{"formula": "Ca₄BiSbS", "sg": "I4mm", "case": "electrons as charge carriers", "xc": "r2SCAN + spin-orbit coupling", "remark": "The undoped crystal's own electrons and holes change the coefficient by 10 μV/K or more up to 10¹⁸ per cm³ at 900 K, and the second set's often at heavier doping and lower temperature too. Those values hang on the gap, and on giving electrons and holes the same relaxation time. r2SCAN usually makes a gap too narrow. HSE06 gives these bands a gap of 1.03 eV", "maximum PF/τ at 300 K [×10¹⁰ W/(m K² s)]": 7.2, "maximum PF/τ at 600 K [×10¹⁰ W/(m K² s)]": 21, "maximum PF/τ at 900 K [×10¹⁰ W/(m K² s)]": 36}
{"formula": "In3AsS3", "sg": "Cm", "xc": "r2SCAN+rVV10", "remark": "without LO-TO splitting", "highest phonon wavenumber at q = 0 (without LO–TO splitting) [cm^-1]": 344}
{"formula": "alpha-TeO2", "sg": "P41212", "case": "at 600 K", "xc": "DFT-r2SCAN", "median phonon MFP for thermal transport [nm]": 7.3, "median group velocity v_g of the heat carriers [km/s]": 2.1, "median lifetime of the phonons responsible for heat conduction [ps]": 3.6}
{"formula": "Ca₂MgAsP", "sg": "Cmc2₁", "xc": "DFT-r2SCAN", "high-frequency edge of the phonon DOS [cm^-1]": 389, "highest LO phonon frequency at Γ [cm^-1]": 389, "centroid of the phonon DOS [cm^-1]": 193, "Debye temperature Θ_D based on the mean phonon frequency ⟨ω⟩ [K]": 370, "largest phonon band gap [cm^-1]": 9, "energy of zero-point lattice vibrations [meV per atom]": 35.8}
{"formula": "pyrite-type MgO₂", "case": "positive charge carriers (holes)", "xc": "r2SCAN + spin-orbit coupling", "maximum PF/τ at 300 K [×10¹⁰ W/(m K² s)]": 23, "maximum PF/τ at 600 K [×10¹⁰ W/(m K² s)]": 44, "maximum PF/τ at 900 K [×10¹⁰ W/(m K² s)]": 53}
{"formula": "MgMnHfSe₄", "sg": "Imma", "case": "evaluated at temperature T = 300 K", "xc": "DFT-r2SCAN", "frequency ω at which the normalized cumulative κ_L of 100 nm grains reaches 50% [cm^-1]": 36, "frequency ω at which the normalized cumulative κ_L of 100 nm grains reaches 90% [cm^-1]": 130}
{"formula": "MgF2", "sg": "Pa-3", "experimental value": "MgF2 (P42/mnm): cohesive energy 4.91 eV per atom (heats of formation), density 3.18 g/cm³ (Irtran 1)", "xc": "DFT-r2SCAN", "energy above hull (E_hull) [meV per atom]": 57, "E_coh [eV/atom]": 4.93, "ρ_calc [g/cm^3]": 3.44}
{"formula": "Sc3AlN2", "sg": "P63/mmc", "xc": "DFT-r2SCAN", "percent change in lattice parameter a per 1% change in volume": 0.33, "Δc/c_0 in percent at a ΔV/V_0 of 1%": 0.34}